Crystal & Case & Functional & Remark & O K-edge onset energy relative to that of the same atom in the defect-free cell [eV] & O K-edge absorption centroid shift relative to the same atom without the defect [eV] \\
\hline
amorphous indium gallium oxide with an atomic In:Ga ratio of 1:5 & O atom (of a hydroxyl; neighbours Ga at 1.87 Å (which has 5 O), In at 2.19 Å (5 O); H at 0.978 Å; 0.98 Å from the defect) at interstitial H (charge +1; as a hydroxyl; nearest metals Ga at 2.4 Å, Ga at 2.5 Å, In at 2.7 Å, Ga at 2.8 Å and Ga at 3.0 Å) & r2SCAN with half a core hole & such values missed their lab check; a learned potential made the glass & 2.36 & 1.31 \\